rhombohedral NiPtIr2La6 (#146), Cu_Pt, 1 out of 4
functional: HSE06
remark: doubtful: it includes the strain energy of another functional's geometry
energy of substitution: 2.42 eV

monoclinic GeCu2O4 (#15)
functional: BLYP
theoretical E_LUMO − E_HOMO: 0.084 eV

rhombohedral magnesium telluride (MgTe) (#160), S_Te (site 3 of 3), 1 out of 12
functional: RS-DDH
theoretical widest band gap in the vicinity of the Fermi level: 3.436 eV
theoretical E_LUMO − E_HOMO: 3.436 eV
expt.: undoped MgTe (phase not stated): band gap 3.49 eV

cubic Al2Fe (#227)
functional: r2SCAN-L
DOS near EF (about ±0.4 eV): 0.649 states/eV per atom

monoclinic ordered HfSSe0.6Te0.4 (#8)
functional: r2SCAN+D3(BJ)
theoretical band gap Eg: 0.30 eV

orthorhombic Al6CuTi (#65), Cu_Ti^0, 32-atom simulation cell
functional: r²SCAN
mean outward relaxation of the nearest neighbours around the defect: -0.014 Å
max. displacement of host atoms: 0.036 Å

NiCu3Al6 (P3m1), (11-20) surface, 6.1 Å film
functional: r²SCAN
DOS near EF (about ±0.2 eV): 0.328 states/eV per atom

orthorhombic thallous triiodide (TlI3) (#62), (010) facet, slab thickness = 12.4 Å
functional: HSE06
IP: 6.64 eV

Pd14ZnAs (Amm2), neutral Pd vacancy (site 6 of 7), 32-atom cell, from the pure elements
functional: OFR2
remark: doubtful: it includes the strain energy of another functional's geometry
E_form: 1.01 eV

orthorhombic WYN3 (#40), (100) facet, slab thickness = 3.7 Å
functional: r2SCAN+SOC
theoretical minimum direct band gap: 1.746 eV

cubic cadmium monosulfide (#216), Ge_S, 1 out of 16
functional: DD-PBE0
theoretical E_LUMO − E_HOMO: 0.000 eV
total magnetization of the cell: 2 μB
largest atomic spin magnetic moment: 0.517 μB

trigonal Mo3V8Hf (#156), v_V^0 (site 1 of 4), vs. pure elements, 36 atoms/cell
functional: r²SCAN
E_form: 2.84 eV

tetragonal BaSiN2 (#122)
functional: HSE06
median energy of optical excitations: 8.706 eV

SrLaO4 (Cm), (010) surface, 4.1 Å film
functional: r2SCAN+D3(BJ)-ATM
vacuum work function: 4.55 eV

orthorhombic Ga2AuMgBa (#44)
functional: r²SCAN
heat of formation: -0.56 eV/atom

rhombohedral SnGeBi2Te5 (#160), S_Te (next to 6 Bi), 1 out of 20
functional: HSE06
theoretical widest band gap in the vicinity of the Fermi level: 0.265 eV
theoretical E_LUMO − E_HOMO: 0.265 eV

BaAgAuSnSe4 (C2), neutral Sn vacancy, 32-atom cell
functional: HSE06
remark: doubtful: the moment doesn't fit the electron count, so bands are partly filled on this k-mesh
theoretical widest band gap in the vicinity of the Fermi level: 0.439 eV
theoretical E_LUMO − E_HOMO: 0.000 eV
total magnetization of the cell: 3.75 μB
largest atomic spin magnetic moment: 0.450 μB

trigonal TiTa2Si3C6 (#156)
functional: r²SCAN
a-axis length: 3.209 Å
lattice parameter c: 16.23 Å

tetragonal Al3Co2Fe (#123), (101) facet, slab thickness = 10.7 Å
functional: PET-OMat-S (machine-learned potential)
surface energy σ: 2.45 J m⁻²

tetragonal Ni5Pt (#123), (110) facet, slab thickness = 10.9 Å
functional: HSE06
remark: doubtful: it includes the strain energy of another functional's geometry
surface energy σ: 1.25 J m⁻²

hexagonal PdPt3 (#194), (0001) facet, slab thickness = 7.0 Å
functional: r²SCAN
average nearest-neighbor distance ⟨dNN⟩: 2.734 Å
slab thickness between the outermost nuclei: 4.840 Å
minimum distance between any two atoms: 2.731 Å

TaCuZn2 (P4/mmm)
functional: PBEsol
remark: without LO-TO splitting
top zone-centre optical mode: 227 cm^-1

lanthanum iron oxide perovskite (#62), Zr_La, 1 out of 8
functional: r²SCAN
DOS near EF (about ±0.4 eV): 0.228 states/eV per atom
spin polarization ratio near the Fermi energy: -88.62 %
total magnetization of the cell: 39 μB
largest atomic spin magnetic moment: 4.015 μB

tetragonal ordered CsZn0.75Cd0.25As (#121)
functional: PET-OMAD-S (machine-learned potential)
atomic volume: 28.3 Å^3/atom